According to HSE06, CdHg2S3 (space group Cc) has a computed min. direct gap of 0.95 eV.